Computed values

reaction Ti(CH3NCH2)(N(CH3)2)3* → Ti(N(CH3)2)3* + CH3NCH2* on Si/Ti-terminated Ti5Si3(0001) by RPBE//rev-vdW-DF2 (remark: this method puts whole depositions too far uphill; the program warned about an electronic state) -> energy of reaction with all species adsorbed separately -1.16 eV